Relaxed structures from a DFT study of Hf on Al's site next to Zn on Al's site in AlN (P63mc)

They can include metastable forms and reference structures, such as a clean host or a free molecule. Learned potentials proposed many of the starting structures, and made any amorphous part.

A periodic cell (Al148HfN150Zn, charge +1, net moment 1 μB), relaxed in HSE06:
300
Lattice="15.5237 0 0 -7.7618 13.4439 0 0 0 14.9044" pbc="T T T"
Al 0 1.792 -0.001
Al 1.551 4.474 -0.001
Al 1.55 9.858 0.026
Al -6.211 12.549 -0.001
Al -3.113 12.551 -0.001
Al 6.214 12.551 0
N 0 1.792 1.896
N 3.102 1.792 1.895
N 6.204 1.796 1.892
N 9.313 1.795 1.896
N 12.423 1.795 1.892
N -1.554 4.475 1.89
N 1.551 4.477 1.896
N 4.657 4.476 1.892
N 7.761 4.481 1.895
N 10.866 4.481 1.894
N -3.108 7.169 1.893
N -0.006 7.152 1.889
N 3.108 7.151 1.885
N 6.21 7.169 1.896
N 9.313 7.17 1.894
N -4.664 9.862 1.89
N -1.571 9.864 1.889
N 4.674 9.865 1.887
N 7.766 9.862 1.892
N -6.21 12.549 1.896
N 6.212 12.55 1.899
N -3.11 12.55 1.896
N -0.015 12.561 1.885
N 3.118 12.56 1.887
N 1.548 9.857 1.979
Al -0.053 8.933 2.443
Al 3.153 8.934 2.431
Al 1.551 11.709 2.431
Al 1.551 0.896 2.482
Al 4.654 0.9 2.48
Al 7.755 0.913 2.478
Al 10.872 0.912 2.477
Al 13.973 0.899 2.482
Al -0.002 3.582 2.482
Al 3.105 3.581 2.48
Al 6.209 3.586 2.48
Al 9.313 3.589 2.481
Al 12.417 3.585 2.479
Al -1.566 6.259 2.476
Al 1.553 6.264 2.475
Al 4.667 6.26 2.478
Al 7.764 6.272 2.481
Al 10.862 6.272 2.482
Al -3.125 8.959 2.476
Al 6.225 8.96 2.477
Al 9.312 8.962 2.479
Al -4.662 11.652 2.482
Al -1.562 11.658 2.475
Al 4.664 11.656 2.478
Al 7.764 11.652 2.482
N 3.233 8.889 4.336
N 1.552 11.801 4.336
N 1.552 0.897 4.38
N 4.656 0.9 4.378
N 7.751 0.93 4.376
N 10.876 0.929 4.375
N 13.971 0.897 4.381
N -0.002 3.584 4.381
N 3.107 3.583 4.378
N 6.212 3.587 4.377
N 9.313 3.591 4.378
N 12.413 3.585 4.376
N -1.582 6.243 4.371
N 4.68 6.249 4.376
N 1.557 6.275 4.377
N 7.766 6.271 4.378
N 10.859 6.27 4.379
N -0.135 8.885 4.356
N -3.146 8.953 4.371
N 6.242 8.955 4.375
N 9.311 8.959 4.376
N 4.652 11.649 4.384
N -4.659 11.651 4.381
N -1.55 11.656 4.377
N 7.762 11.651 4.381
Hf 1.556 9.862 4.911
Al 0.002 1.791 4.968
Al 3.102 1.792 4.966
Al 6.199 1.807 4.969
Al 9.314 1.808 4.966
Al 12.427 1.806 4.969
Al -1.563 4.462 4.971
Al 1.554 4.469 4.969
Al 4.664 4.466 4.969
Al 7.762 4.482 4.966
Al 10.864 4.482 4.966
Al -0.038 7.091 4.975
Al 3.141 7.108 4.973
Al -3.12 7.162 4.967
Al 6.222 7.163 4.966
Al 9.313 7.169 4.966
Al -4.68 9.86 4.971
Al -1.64 9.867 4.975
Al 4.73 9.858 4.976
Al 7.777 9.86 4.969
Al -6.211 12.551 4.968
Al -3.115 12.556 4.969
Al -0.036 12.611 4.973
Al 3.14 12.612 4.976
Al 6.217 12.553 4.969
N 0 1.79 6.864
N 3.103 1.792 6.863
N 6.207 1.796 6.867
N 9.314 1.795 6.866
N 12.42 1.793 6.866
N -1.563 4.461 6.867
N 1.563 4.464 6.865
N 4.659 4.479 6.867
N 7.761 4.481 6.864
N 10.864 4.48 6.865
N 0 7.049 6.854
N -3.108 7.169 6.867
N 3.11 7.168 6.867
N 6.211 7.169 6.866
N 9.311 7.17 6.865
N -4.681 9.861 6.867
N -1.658 9.92 6.854
N 1.648 9.915 6.931
N 4.679 9.858 6.868
N 7.762 9.861 6.866
N -6.212 12.55 6.864
N 6.21 12.548 6.865
N -3.115 12.566 6.865
N 0.001 12.555 6.867
N 3.115 12.568 6.868
Al 0 3.581 7.45
Zn -0.045 8.937 7.365
Al -4.661 11.654 7.45
Al 1.552 0.897 7.451
Al 4.652 0.906 7.453
Al 7.759 0.91 7.458
Al 10.871 0.914 7.459
Al 13.973 0.898 7.452
Al 3.11 3.577 7.453
Al 6.212 3.587 7.455
Al 9.312 3.589 7.452
Al 12.412 3.58 7.455
Al -1.568 6.249 7.456
Al 1.562 6.25 7.457
Al 4.667 6.266 7.458
Al 7.764 6.271 7.452
Al 10.861 6.272 7.451
Al 3.156 8.946 7.491
Al -3.134 8.963 7.456
Al 6.226 8.959 7.459
Al 9.306 8.96 7.455
Al -1.569 11.672 7.457
Al 1.563 11.705 7.491
Al 4.663 11.655 7.458
Al 7.763 11.653 7.452
N 1.552 0.897 9.349
N 13.97 0.897 9.35
N 0 3.585 9.349
N 9.312 3.586 9.349
N 7.761 6.273 9.349
N 10.864 6.273 9.349
N -4.658 11.653 9.349
N 7.761 11.651 9.35
N 4.656 0.902 9.35
N 7.761 0.899 9.354
N 10.867 0.901 9.355
N 3.108 3.583 9.35
N 6.21 3.586 9.351
N 12.414 3.583 9.352
N -1.56 6.265 9.355
N 1.561 6.267 9.357
N 4.658 6.273 9.354
N -3.117 8.961 9.355
N 3.122 8.958 9.373
N 6.213 8.961 9.355
N 9.309 8.96 9.352
N -1.555 11.664 9.357
N 1.556 11.67 9.373
N 4.655 11.651 9.357
N -0.003 8.962 9.544
Al 0 1.791 9.935
Al 3.103 1.792 9.937
Al 6.207 1.797 9.938
Al 9.313 1.798 9.939
Al 12.421 1.794 9.939
Al -1.558 4.469 9.937
Al 1.557 4.468 9.937
Al 4.659 4.478 9.938
Al 7.762 4.482 9.937
Al 10.863 4.481 9.936
Al -3.112 7.167 9.938
Al 6.213 7.168 9.939
Al 9.312 7.168 9.936
Al -4.671 9.862 9.937
Al 7.764 9.861 9.939
Al -6.211 12.55 9.935
Al -3.115 12.559 9.937
Al 6.213 12.55 9.937
Al -0.002 7.103 9.951
Al 3.111 7.162 9.953
Al -1.612 9.892 9.951
Al 1.607 9.891 9.952
Al 4.675 9.862 9.953
Al -0.005 12.559 9.953
Al 3.115 12.563 9.953
N 0 1.792 11.832
N 3.103 1.792 11.834
N 6.208 1.793 11.834
N 9.314 1.794 11.835
N 12.42 1.792 11.835
N -1.553 4.479 11.833
N 1.552 4.479 11.833
N 4.656 4.481 11.834
N 7.761 4.482 11.833
N 10.865 4.481 11.833
N -3.108 7.169 11.834
N -0.001 7.169 11.845
N 3.106 7.171 11.848
N 6.21 7.17 11.835
N 9.313 7.17 11.833
N -4.66 9.86 11.833
N -1.554 9.86 11.845
N 1.554 9.861 11.848
N 4.657 9.859 11.848
N 7.761 9.861 11.835
N -6.211 12.549 11.832
N -3.107 12.549 11.833
N 0 12.549 11.848
N 3.105 12.549 11.848
N 6.21 12.549 11.833
Al 1.551 0.896 12.419
Al 4.655 0.899 12.42
Al 7.761 0.905 12.422
Al 10.867 0.904 12.422
Al 13.973 0.897 12.42
Al -0.001 3.582 12.419
Al 3.105 3.582 12.42
Al 6.21 3.586 12.419
Al 9.313 3.587 12.42
Al 12.416 3.585 12.419
Al -1.564 6.267 12.421
Al 1.558 6.265 12.425
Al 4.663 6.269 12.422
Al 7.763 6.273 12.42
Al 10.862 6.272 12.419
Al -3.117 8.957 12.421
Al 0 8.963 12.431
Al 3.111 8.96 12.437
Al 6.215 8.96 12.422
Al 9.312 8.962 12.419
Al -4.661 11.653 12.419
Al -1.558 11.662 12.425
Al 1.552 11.659 12.437
Al 4.663 11.655 12.424
Al 7.763 11.653 12.42
N 1.551 0.896 14.317
N 4.656 0.897 14.316
N 7.761 0.901 14.316
N 10.866 0.901 14.317
N 13.972 0.897 14.317
N -0.001 3.584 14.315
N 3.104 3.584 14.316
N 6.21 3.586 14.315
N 9.313 3.587 14.316
N 12.417 3.586 14.314
N -1.556 6.272 14.315
N 1.551 6.269 14.317
N 4.66 6.271 14.316
N 7.762 6.273 14.316
N 10.864 6.273 14.315
N -3.109 8.961 14.315
N 0.001 8.964 14.337
N 3.1 8.965 14.343
N 6.213 8.96 14.317
N 9.313 8.962 14.314
N 1.551 11.647 14.343
N -4.659 11.652 14.315
N -1.558 11.653 14.317
N 4.661 11.654 14.318
N 7.762 11.652 14.317
Al 3.103 1.792 14.902
Al 6.206 1.796 14.9
Al 9.313 1.797 14.902
Al 12.421 1.796 14.9
Al -1.554 4.476 14.899
Al 4.658 4.477 14.9
Al 7.761 4.482 14.902
Al 10.865 4.482 14.901
Al -3.11 7.168 14.9
Al -0.004 7.157 14.897
Al 3.107 7.156 14.894
Al 6.213 7.168 14.902
Al 9.313 7.17 14.901
Al -4.663 9.861 14.899
Al -1.566 9.863 14.897
Al 4.67 9.864 14.895
Al 7.765 9.86 14.9
Al -0.011 12.558 14.894
Al 3.115 12.557 14.895

A periodic cell (Al148HfN150Zn), relaxed in HSE06:
300
Lattice="15.5237 0 0 -7.7618 13.4439 0 0 0 14.9044" pbc="T T T"
Al 1.547 9.857 0.011
Al 6.213 12.551 0.001
N -0.001 1.791 1.897
N 3.102 1.792 1.895
N 6.203 1.796 1.892
N 9.313 1.794 1.896
N 12.422 1.794 1.893
N -1.555 4.47 1.887
N 1.551 4.473 1.894
N 4.656 4.475 1.892
N 7.76 4.481 1.896
N 10.865 4.48 1.894
N -0.007 7.148 1.873
N -3.112 7.167 1.887
N 3.109 7.151 1.882
N 6.21 7.169 1.896
N 9.312 7.17 1.894
N -4.669 9.863 1.887
N -1.576 9.865 1.873
N 4.673 9.865 1.887
N 7.764 9.862 1.893
N -6.212 12.549 1.897
N 6.211 12.549 1.9
N -3.113 12.551 1.894
N -0.015 12.562 1.882
N 3.118 12.56 1.887
N 1.547 9.856 1.963
Al -0.056 8.931 2.429
Al 3.146 8.935 2.429
Al 1.549 11.702 2.429
Al 1.551 0.896 2.483
Al 4.653 0.898 2.482
Al 7.754 0.91 2.479
Al 10.87 0.91 2.479
Al 13.972 0.899 2.483
Al -0.003 3.583 2.482
Al 3.104 3.582 2.482
Al 6.208 3.585 2.481
Al 9.313 3.588 2.483
Al 12.417 3.585 2.481
Al -1.566 6.259 2.469
Al 1.55 6.265 2.469
Al 4.664 6.262 2.479
Al 7.763 6.272 2.483
Al 10.862 6.272 2.481
Al -3.125 8.959 2.469
Al 6.222 8.96 2.479
Al 9.312 8.962 2.481
Al -4.661 11.651 2.482
Al -1.562 11.655 2.469
Al 4.662 11.655 2.48
Al 7.764 11.652 2.483
N -0.147 8.878 4.324
N 3.228 8.89 4.331
N 1.55 11.796 4.331
N 1.551 0.896 4.381
N 4.655 0.899 4.379
N 7.75 0.928 4.377
N 10.875 0.926 4.377
N 13.97 0.897 4.382
N -0.002 3.584 4.381
N 3.105 3.583 4.379
N 6.211 3.586 4.379
N 9.312 3.59 4.38
N 12.412 3.583 4.376
N -1.587 6.24 4.358
N 4.678 6.249 4.377
N 1.557 6.274 4.365
N 7.765 6.271 4.38
N 10.857 6.269 4.378
N -3.152 8.951 4.358
N 6.239 8.956 4.377
N 9.308 8.959 4.376
N 4.651 11.649 4.385
N -4.66 11.651 4.381
N -1.55 11.656 4.365
N 7.761 11.651 4.382
Hf 1.538 9.851 4.916
Al 0.001 1.793 4.97
Al 3.102 1.792 4.969
Al 6.199 1.805 4.971
Al 9.313 1.806 4.969
Al 12.426 1.805 4.972
Al -1.564 4.468 4.972
Al 1.552 4.476 4.97
Al 4.662 4.467 4.971
Al 7.762 4.482 4.968
Al 10.864 4.482 4.968
Al -0.044 7.097 4.973
Al 3.134 7.111 4.972
Al -3.117 7.164 4.964
Al 6.219 7.163 4.969
Al 9.313 7.169 4.968
Al -4.675 9.857 4.972
Al -1.638 9.858 4.973
Al 4.721 9.856 4.979
Al 7.775 9.859 4.972
Al -6.209 12.55 4.97
Al -3.11 12.551 4.97
Al -0.037 12.604 4.972
Al 3.133 12.605 4.979
Al 6.215 12.552 4.971
N -0.001 7.052 6.821
N -1.656 9.918 6.821
N 0 1.791 6.866
N 3.104 1.793 6.865
N 6.208 1.797 6.868
N 9.313 1.796 6.868
N 12.42 1.795 6.868
N -1.564 4.463 6.867
N 1.564 4.467 6.865
N 4.659 4.479 6.868
N 7.761 4.481 6.866
N 10.864 4.481 6.866
N -3.108 7.169 6.862
N 3.11 7.17 6.865
N 6.211 7.169 6.868
N 9.311 7.169 6.866
N -4.679 9.859 6.867
N 1.668 9.926 6.905
N 4.683 9.858 6.87
N 7.764 9.86 6.868
N -6.211 12.55 6.866
N 6.21 12.549 6.867
N -3.112 12.566 6.865
N 0.002 12.553 6.865
N 3.116 12.571 6.87
Al 0 3.587 7.45
Al -4.656 11.651 7.45
Al 1.553 0.897 7.452
Al 4.654 0.901 7.455
Al 7.759 0.903 7.459
Al 10.871 0.912 7.462
Al 13.973 0.899 7.454
Al 3.107 3.581 7.455
Al 6.211 3.586 7.456
Al 9.313 3.589 7.454
Al 12.415 3.584 7.457
Al -1.55 6.265 7.452
Al 1.544 6.266 7.454
Al 4.661 6.269 7.459
Al 7.764 6.272 7.454
Al 10.868 6.275 7.451
Zn -0.042 8.939 7.502
Al -3.112 8.97 7.452
Al 3.144 8.954 7.493
Al 6.225 8.959 7.462
Al 9.311 8.961 7.457
Al -1.564 11.649 7.454
Al 1.564 11.691 7.493
Al 4.66 11.654 7.46
Al 7.764 11.652 7.454
N 1.552 0.897 9.35
N 0 3.585 9.349
N 10.866 6.274 9.35
N -4.658 11.653 9.349
N 4.656 0.899 9.352
N 7.761 0.897 9.355
N 10.868 0.9 9.358
N 13.971 0.897 9.351
N 3.107 3.584 9.352
N 6.21 3.586 9.352
N 9.313 3.586 9.351
N 12.416 3.585 9.353
N -1.552 6.272 9.355
N 1.555 6.273 9.357
N 4.657 6.274 9.356
N 7.762 6.273 9.351
N -3.107 8.965 9.355
N 3.117 8.961 9.377
N 6.213 8.963 9.358
N 9.312 8.962 9.353
N -1.552 11.655 9.357
N 1.556 11.664 9.377
N 4.657 11.652 9.358
N 7.762 11.652 9.351
N 0.003 8.965 9.507
Al 0.001 1.794 9.934
Al 3.104 1.793 9.937
Al 6.208 1.794 9.938
Al 9.313 1.795 9.939
Al 12.421 1.796 9.939
Al -1.552 4.483 9.934
Al 1.552 4.482 9.935
Al 4.656 4.48 9.938
Al 7.762 4.482 9.937
Al 10.866 4.484 9.936
Al -3.101 7.173 9.933
Al 3.102 7.167 9.95
Al 6.211 7.169 9.939
Al 9.315 7.17 9.936
Al -4.656 9.859 9.934
Al 7.765 9.86 9.939
Al -6.208 12.549 9.934
Al -3.105 12.548 9.935
Al -0.005 12.548 9.95
Al 6.212 12.55 9.938
Al 0 7.172 9.956
Al -1.551 9.859 9.956
Al 1.552 9.859 9.959
Al 4.664 9.86 9.953
Al 3.108 12.554 9.953
N 0 1.791 11.832
N 3.103 1.792 11.834
N 6.208 1.794 11.834
N 9.314 1.795 11.836
N 12.42 1.792 11.836
N -1.554 4.477 11.833
N 1.554 4.476 11.833
N 4.657 4.48 11.834
N 7.761 4.482 11.834
N 10.865 4.481 11.833
N -3.107 7.169 11.834
N 3.106 7.171 11.849
N 6.211 7.17 11.836
N 9.312 7.17 11.833
N -4.663 9.861 11.833
N 4.661 9.86 11.85
N 7.762 9.861 11.836
N -6.211 12.549 11.832
N 0 12.549 11.849
N 6.211 12.549 11.835
N -3.109 12.552 11.833
N 3.107 12.552 11.85
N 0 7.154 11.862
N -1.567 9.868 11.862
N 1.568 9.869 11.867
Al 1.551 0.896 12.418
Al 4.655 0.898 12.418
Al 7.761 0.901 12.42
Al 10.867 0.903 12.421
Al 13.973 0.897 12.419
Al -0.001 3.584 12.416
Al 3.104 3.583 12.418
Al 6.209 3.586 12.419
Al 9.314 3.587 12.42
Al 12.418 3.585 12.417
Al -1.558 6.268 12.419
Al 1.552 6.266 12.423
Al 4.66 6.271 12.42
Al 7.763 6.273 12.42
Al 10.865 6.274 12.416
Al -3.113 8.962 12.419
Al 0 8.963 12.403
Al 3.107 8.964 12.436
Al 6.215 8.961 12.421
Al 9.313 8.962 12.417
Al -4.659 11.652 12.416
Al -1.56 11.656 12.423
Al 1.554 11.654 12.436
Al 4.662 11.655 12.423
Al 7.763 11.653 12.419
N 1.551 0.896 14.317
N 4.655 0.898 14.316
N 7.76 0.904 14.316
N 10.866 0.902 14.317
N 13.971 0.896 14.318
N -0.001 3.582 14.314
N 3.105 3.583 14.316
N 6.21 3.586 14.315
N 9.312 3.586 14.317
N 12.415 3.584 14.314
N -1.562 6.267 14.315
N 1.555 6.265 14.318
N 4.662 6.27 14.316
N 7.761 6.273 14.317
N 10.861 6.271 14.313
N -3.116 8.959 14.315
N 0.001 8.964 14.326
N 3.105 8.963 14.344
N 6.213 8.96 14.317
N 9.311 8.961 14.314
N -4.661 11.653 14.314
N -1.559 11.659 14.318
N 1.552 11.653 14.344
N 4.661 11.655 14.319
N 7.761 11.652 14.318
Al 0 1.792 14.903
Al 3.103 1.792 14.902
Al 6.206 1.795 14.9
Al 9.313 1.796 14.902
Al 12.42 1.795 14.901
Al -1.555 4.476 14.897
Al 1.551 4.474 14.901
Al 4.657 4.478 14.9
Al 7.761 4.481 14.902
Al 10.865 4.482 14.901
Al -3.111 7.167 14.896
Al -0.005 7.159 14.881
Al 3.107 7.156 14.893
Al 6.212 7.168 14.902
Al 9.313 7.17 14.901
Al -4.664 9.86 14.897
Al -1.565 9.862 14.881
Al 4.669 9.863 14.896
Al 7.764 9.86 14.901
Al -6.21 12.549 14.903
Al -3.112 12.551 14.901
Al -0.011 12.558 14.893
Al 3.114 12.556 14.896

A periodic cell (Al148HfN150Zn, charge -1, net moment 1 μB), relaxed in HSE06:
300
Lattice="15.5237 0 0 -7.7618 13.4439 0 0 0 14.9044" pbc="T T T"
Al -0.003 1.792 0.002
Al 3.103 1.792 0.003
Al -1.55 4.487 0.003
Al 1.551 4.482 0.003
Al 4.655 4.481 -0.001
Al 7.757 4.487 -0.001
Al -0.01 7.167 0.014
Al 6.211 7.164 -0.001
Al -6.204 12.548 0.003
Al -3.113 12.541 0.014
Zn 3.144 12.571 0.01
N 1.597 9.642 1.779
N -0.166 12.696 1.779
N 0.004 1.796 1.901
N 3.103 1.792 1.9
N 6.181 1.834 1.892
N 9.315 1.806 1.902
N 12.44 1.826 1.9
N -1.546 4.49 1.901
N 1.551 4.481 1.9
N 4.654 4.48 1.897
N 7.758 4.487 1.9
N 10.866 4.486 1.899
N 3.126 7.126 1.892
N -3.113 7.163 1.897
N -0.015 7.173 1.912
N 6.212 7.165 1.9
N 9.312 7.17 1.898
N -1.593 9.836 1.856
N -4.669 9.856 1.897
N 4.668 9.854 1.902
N 7.765 9.858 1.899
N -6.2 12.549 1.901
N -3.11 12.535 1.912
N 6.248 12.55 1.9
N 3.22 12.615 2.06
Hf 1.45 11.593 2.344
Al 1.553 0.896 2.484
Al 4.657 0.888 2.481
Al 10.896 0.942 2.511
Al 13.971 0.897 2.482
Al 7.73 0.966 2.473
Al -0.001 3.587 2.484
Al 3.103 3.585 2.482
Al 6.201 3.602 2.487
Al 9.315 3.594 2.483
Al 12.427 3.601 2.484
Al -1.554 6.279 2.488
Al 1.544 6.279 2.481
Al 4.667 6.259 2.487
Al 7.764 6.276 2.485
Al 10.863 6.273 2.483
Al 3.148 8.902 2.473
Al -3.118 8.955 2.474
Al -0.021 8.999 2.512
Al 6.216 8.96 2.483
Al 9.311 8.961 2.483
Al -4.655 11.648 2.488
Al -1.532 11.616 2.512
Al 4.71 11.655 2.511
Al 7.779 11.651 2.484
N 1.553 0.897 4.384
N 4.654 0.899 4.384
N 7.758 0.895 4.376
N 10.874 0.931 4.413
N 13.974 0.898 4.387
N 0 3.586 4.384
N 3.105 3.586 4.382
N 6.208 3.588 4.386
N 9.311 3.591 4.384
N 12.421 3.595 4.385
N -1.558 6.271 4.388
N 1.553 6.271 4.384
N 4.659 6.272 4.386
N 7.762 6.275 4.383
N 10.864 6.275 4.383
N -0.009 8.939 4.419
N -3.107 8.962 4.379
N 3.101 8.961 4.376
N 6.212 8.958 4.384
N 9.314 8.961 4.383
N -4.663 11.65 4.388
N 4.69 11.641 4.413
N 7.771 11.65 4.385
N -1.578 11.656 4.419
N 1.572 11.663 4.474
Al 0.001 1.794 4.967
Al 3.104 1.795 4.966
Al 6.206 1.792 4.968
Al 9.311 1.796 4.974
Al 12.428 1.806 4.979
Al -1.552 4.483 4.97
Al 1.553 4.48 4.966
Al 4.655 4.481 4.971
Al 7.761 4.484 4.968
Al 10.866 4.483 4.967
Al -3.106 7.171 4.967
Al -0.004 7.157 4.978
Al 3.102 7.168 4.968
Al 6.211 7.169 4.968
Al 9.314 7.171 4.968
Al -4.657 9.858 4.967
Al -1.553 9.859 4.978
Al 1.539 9.852 4.986
Al 4.658 9.855 4.974
Al 7.762 9.859 4.967
Al -6.209 12.548 4.97
Al -0.013 12.541 4.986
Al 6.225 12.55 4.979
Al -3.119 12.552 4.978
Al 3.136 12.567 4.96
N 0.003 1.795 6.865
N 3.103 1.795 6.864
N 6.207 1.794 6.866
N 9.309 1.795 6.873
N 12.426 1.8 6.874
N -1.551 4.481 6.868
N 1.553 4.479 6.864
N 4.655 4.481 6.867
N 7.76 4.484 6.865
N 10.866 4.483 6.865
N -3.107 7.17 6.866
N -0.001 7.161 6.877
N 3.105 7.168 6.866
N 6.21 7.169 6.865
N 9.313 7.17 6.866
N -4.659 9.858 6.866
N -1.556 9.858 6.877
N 1.554 9.851 6.881
N 4.657 9.854 6.873
N 7.762 9.859 6.865
N -6.21 12.55 6.868
N -3.114 12.553 6.877
N -0.006 12.554 6.881
N 3.119 12.557 6.871
N 6.219 12.551 6.874
Al 1.561 11.657 7.439
Al 1.552 0.898 7.453
Al 4.653 0.9 7.452
Al 7.759 0.899 7.459
Al 10.871 0.899 7.452
Al 13.975 0.899 7.455
Al 0 3.585 7.453
Al 3.103 3.585 7.452
Al 6.209 3.587 7.45
Al 9.313 3.588 7.451
Al 12.419 3.589 7.455
Al -1.555 6.271 7.453
Al 1.553 6.27 7.452
Al 4.658 6.274 7.45
Al 7.762 6.274 7.452
Al 10.865 6.274 7.452
Al -3.108 8.961 7.452
Al -0.001 8.958 7.454
Al 3.105 8.96 7.459
Al 6.211 8.962 7.451
Al 9.313 8.962 7.452
Al -4.661 11.651 7.453
Al -1.557 11.654 7.454
Al 4.66 11.655 7.452
Al 7.764 11.651 7.455
N 1.552 0.897 9.35
N 4.653 0.901 9.346
N 10.868 0.897 9.349
N 13.975 0.899 9.347
N 0 3.585 9.35
N 3.103 3.585 9.349
N 6.209 3.588 9.346
N 9.314 3.59 9.344
N 12.418 3.589 9.349
N -1.556 6.272 9.348
N 1.553 6.269 9.346
N 4.658 6.273 9.346
N 7.761 6.274 9.348
N 10.864 6.274 9.348
N -3.111 8.96 9.347
N 6.213 8.961 9.344
N 9.312 8.962 9.348
N 7.764 11.65 9.349
N -4.662 11.65 9.348
N 1.554 11.653 9.343
N 4.658 11.653 9.349
N 7.758 0.899 9.353
N 0 8.961 9.352
N 3.104 8.96 9.353
N -1.555 11.653 9.352
Al -0.001 1.793 9.94
Al 3.103 1.793 9.939
Al 6.205 1.795 9.932
Al 9.317 1.796 9.928
Al 12.42 1.793 9.934
Al -1.554 4.481 9.938
Al 1.551 4.48 9.939
Al 4.656 4.481 9.934
Al 7.762 4.482 9.935
Al 10.866 4.481 9.938
Al -3.107 7.168 9.935
Al -0.001 7.165 9.928
Al 3.104 7.166 9.932
Al 6.209 7.171 9.935
Al 9.313 7.17 9.936
Al -4.661 9.859 9.935
Al -1.557 9.857 9.926
Al 1.553 9.865 9.937
Al 4.661 9.86 9.928
Al 7.761 9.859 9.938
Al -6.211 12.548 9.938
Al 0.004 12.546 9.937
Al 3.103 12.547 9.947
Al 6.21 12.55 9.934
Al -3.11 12.551 9.928
N 0.001 1.794 11.835
N 3.102 1.793 11.835
N 6.198 1.799 11.823
N 9.312 1.803 11.812
N 12.427 1.797 11.821
N -1.552 4.481 11.832
N 1.551 4.48 11.835
N 4.654 4.48 11.829
N 7.76 4.483 11.829
N 10.866 4.482 11.833
N -3.107 7.166 11.829
N -0.002 7.16 11.819
N 3.104 7.158 11.823
N 6.209 7.168 11.829
N 9.313 7.17 11.832
N -4.663 9.86 11.829
N -1.562 9.854 11.816
N 1.552 9.857 11.838
N 4.665 9.853 11.812
N 7.761 9.859 11.833
N -6.21 12.55 11.832
N -0.002 12.55 11.838
N 3.099 12.545 11.846
N -3.115 12.552 11.819
N 6.216 12.553 11.821
Al 1.55 0.896 12.423
Al 4.655 0.895 12.42
Al 7.763 0.914 12.393
Al 10.867 0.908 12.429
Al 13.968 0.895 12.422
Al -0.002 3.584 12.423
Al 3.103 3.585 12.421
Al 6.207 3.588 12.416
Al 9.313 3.585 12.423
Al 12.419 3.583 12.423
Al -1.553 6.272 12.42
Al 1.549 6.274 12.42
Al 4.658 6.272 12.416
Al 7.76 6.274 12.42
Al 10.865 6.272 12.421
Al -3.113 8.959 12.411
Al -0.011 8.953 12.396
Al 3.119 8.956 12.393
Al 6.208 8.963 12.423
Al 9.311 8.963 12.421
Al -1.567 11.648 12.396
Al 4.666 11.647 12.429
Al -4.66 11.653 12.42
Al 7.759 11.654 12.423
Al 1.549 11.65 12.465
N 1.553 0.898 14.32
N 4.654 0.894 14.32
N 7.752 0.936 14.277
N 13.974 0.899 14.32
N 10.866 1.023 14.28
N 0.001 3.586 14.32
N 3.103 3.585 14.319
N 6.204 3.595 14.311
N 9.302 3.608 14.318
N 12.43 3.607 14.317
N -1.556 6.272 14.317
N 1.548 6.273 14.32
N 4.662 6.265 14.311
N 7.761 6.274 14.316
N 10.863 6.275 14.317
N -0.032 8.928 14.279
N 3.134 8.935 14.277
N 6.223 8.942 14.318
N -3.122 8.953 14.3
N 9.313 8.96 14.317
N -1.599 11.642 14.279
N 4.766 11.589 14.28
N -4.661 11.65 14.317
N 7.785 11.651 14.317
N 1.437 11.586 14.365
Al 1.549 9.781 14.813
Al -0.07 12.585 14.813
Al 6.203 1.805 14.897
Al 9.319 1.805 14.895
Al 12.415 1.806 14.902
Al 10.866 4.481 14.901
Al -3.108 7.168 14.901
Al 3.112 7.159 14.897
Al 9.313 7.17 14.902
Al -4.661 9.858 14.901
Al -1.567 9.851 14.876
Al 4.669 9.858 14.895
Al 7.761 9.86 14.901
Al 6.219 12.539 14.902
